Computed values

Calculations on AuPtSc2 [Amm2] with DFT-r2SCAN yield a principal EFG component Vzz at the Pt site of 12.8 ×10²¹ V/m², a quadrupole asymmetry parameter for platinum of 0.93, a principal EFG component Vzz at the Au site of 20.7 ×10²¹ V/m², a quadrupole asymmetry parameter for gold of 0.77, an abs(CQ) for Au of 273 MHz and a highest-frequency Au NQR line of 150 MHz. With DFT-r2SCAN, we obtain for Ag2CdF6 [P-1] a principal EFG component Vzz at the Ag site of -18.0 ×10²¹ V/m², a quadrupole asymmetry parameter for silver of 0.41, a principal EFG component Vzz at the Cd site of -5.30 ×10²¹ V/m² and a quadrupole asymmetry parameter for cadmium of 0.77.